Simulation summary

Formula & Space group & System & Method & Remark & Work function [eV] & measured \\
\hline
vanadium disilicide & - & slab model of the (0001) surface, around 11 Å in thickness & DFT (PBEsol) & doubtful & 4.21 & - \\
VTaP$_{2}$ & Imm2 & (100) surface, d$_{slab}$ = 4.9 Å & vdW-DF & - & 4.48 & - \\
Co$_{2}$PdPt & Pmmm & (110) surface, d$_{slab}$ = 8.7 Å & WC & - & 5.13 & - \\
Ge$_{3}$C & P3m1 & (11$\bar{2}$0) surface, d$_{slab}$ = 3.6 Å & DFT-LDA & - & 4.61 & - \\
TiZrNTe2 & R3m & sheet, 1 layer & r2SCAN meta-GGA & doubtful & 4.47 & - \\
V$_{2}$Nb$_{2}$CN$_{3}$ & Imm2 & (100) surface, d$_{slab}$ = 4.3 Å & DFT (PBEsol) & - & 3.99 & - \\
Ag$_{2}$Li & P$\bar{3}$m1 & (0001) surface, d$_{slab}$ = 20.4 Å & PBE+D3 & - & 3.99 & - \\
rock salt titanium nitride & Fm$\bar{3}$m & (001) surface, d$_{slab}$ = 6.3 Å & DFT (PBEsol) & - & 2.96 & TiN (Fm-3m): work function 4.5 eV \\
SnTiSe$_{4}$ & P2/m & 2D sheet, 1-layer & r2SCAN meta-GGA & - & 5.78 & - \\
NbTiO$_{4}$ & - & slab model of the (100) surface, ~13 Å slab cut parallel to {110} of the tetragonal parent structure, with S occupying the outermost O sites & DFT (PBEsol) & - & 5.42 & - \\
NiPt & - & (100) film, about 9 Å thick ({111} on the underlying cubic axes) & DFT-LDA & - & 5.83 & - \\
MoNb & Cmmm & (010) surface, d$_{slab}$ = 6.9 Å & r2SCAN meta-GGA & - & 4.69 & - \\
blue gold (In$_{2}$Au) & - & (110) surface, d$_{slab}$ = 11.5 Å & DFT (PBE) & - & 4.12 & - \\
carbon & - & 2D sheet & PBE+D3(BJ) & - & 4.12 & - \\
Ta6C5Si & - & (100) film, about 10 Å thick ({110} on the underlying cubic axes) & DFT (PBEsol) & - & 4.00 & - \\
MgLiAs & P4/nmm & (100) surface, d$_{slab}$ = 5.9 Å & PBE+D3(BJ) & - & 3.80 & - \\
CrTiSb$_{2}$ & - & slab model of the (10$\bar{1}$0) surface, thickness ≈ 14 Å, P substituted for the outermost Sb & DFT (PBEsol) & - & 4.61 & - \\
In3Sn & Cm & (010) surface, 8.3 Å film & r²SCAN+D3(BJ)+SOC & - & 4.24 & - \\
η-Sn$_{4}$Au & Ccce & (110) surface, d$_{slab}$ = 8.5 Å & vdW-DF & - & 4.04 & - \\
germanium disulfide & - & substitutional In on the Ge site in a sheet, with 8.33% indium & DFT (PBEsol) & - & 5.70 & - \\
O3-potassium chromium disulfide & - & (11$\bar{2}$0) surface, d$_{slab}$ = 5.4 Å & DFT-LDA & - & 3.12 & - \\
Sn$_{8}$CuAu & C222 & (010) surface, d$_{slab}$ = 17.4 Å & DFT (PBEsol) & - & 4.07 & - \\
InPd$_{2}$Lu$_{2}$ & - & slab model of the (100) surface, film thickness ~8 Å, plane indexed on the ordered lattice, Hf replacing the outermost Lu atoms & r2SCAN meta-GGA & - & 3.96 & - \\
Ru & Fm-3m & (110) surface, 6.7 Å film & DFT (PBE) & - & 4.38 & Ru (P63/mmc): work function 4.6 eV (polycrystal) \\
CaMnSn & P4/nmm & (100) surface, 4.4 Å film & DFT (PBEsol) & not the ground state & 3.22 & - \\
ScCu2N2I & P-6m2 & (11-20) surface, 6.5 Å film & DFT (PBEsol) & - & 4.53 & - \\
CuRh & P$\bar{6}$m2 & (11$\bar{2}$0) surface, d$_{slab}$ = 8.0 Å & DFT-LDA & - & 4.84 & - \\
HfSn3Te8 & - & sheet & optB88-vdW & doubtful & 5.37 & - \\
Ru2Al3 & I4/mmm & (001) surface, 21.4 Å film & DFT (PBE) & - & 3.35 & - \\
TaTe4 & P4/mcc & (110) surface, 9.2 Å film & DFT (PBEsol) & - & 4.12 & - \\
titanium monosilicide & Cmmm & (100) surface, d$_{slab}$ = 5.4 Å & DFT (PBEsol) & - & 3.94 & - \\
CuCoSi$_{4}$ & R$\bar{3}$m & (11$\bar{2}$0) surface, d$_{slab}$ = 3.8 Å & DFT (PBE) & - & 4.52 & - \\